Simulation summary

Task: estimate the r2SCAN result for monoclinic Ca$_{2}$PdSn$_{3}$ (Cm).
Answer: nearest neighbours (Pd–Sn) 2.66 Å, nearest neighbours (Ca–Pd) 3.13 Å and nearest neighbours (Ca–Sn) 3.30 Å